monoclinic PdRhTe₄ in P2/m by r2SCAN+rVV10 → volume per atom 24 A^3/atom